formula  system  functional  remark  result
Mo(110), with half a layer of O in threefold hollows (2×1)  C atom (bonded to 3 H and O; C-O 1.45 Å; one of 2 alike) of intact adsorbed Hf(OMe)4, coverage 0.89 per nm²  PBEsol ΔSCF on r²SCAN+rVV10 geometries  not checked against measurements  core-level C 1s binding-energy shift (relative to C bonded to 3 H and O in gaseous Hf(OMe)4, after adding the adsorbate-free surface's work function) -1.05 eV
β-Si$_3$N$_4$(0001) surface with 6.0 NH$_2$ and 6.0 NH groups per nm²  C atom (bonded to 3 H and C; one of 2 alike) of intact adsorbed ZnEt2, coverage 0.67 per nm²  HSE06 ΔSCF on r²SCAN+rVV10 geometries  not checked against measurements  core-level C 1s binding-energy shift (relative to C bonded to 3 H and C in gaseous ZnEt2) -1.78 eV
(101)-oriented α-cristobalite SiO$_2$ with 4.9 × 10¹⁴ surface Si-CH$_3$ groups/cm²  C atom (in C5H8O2; bonded to O and 2 C, and to C of the surface) of reacted acetylacetone (enol) (turned into C6H11O2 (with CH3 from the slab, on Si)), coverage 0.61 per nm²  HSE06 ΔSCF on r²SCAN+rVV10 geometries  not checked against measurements; other products may be lower  core-level C 1s binding-energy shift (relative to C bonded to O and 2 C in gaseous Hacac, 1.31, 1.38 and 1.49 Å from its heavy neighbours) -1.25 eV
a-HfO$_2$ (6.7 OH/nm²)  C atom (bonded to 2 O and C) of intact adsorbed acetic acid, coverage 0.84 per nm²  PBEsol ΔSCF on r²SCAN+rVV10 geometries  not checked against measurements; one small patch, and a learned potential made the glass; less sure, as electrons probably drifted into a level that the hole pulls down  core-level C 1s binding-energy shift (relative to C bonded to 2 O and C in gaseous AcOH) -1.44 eV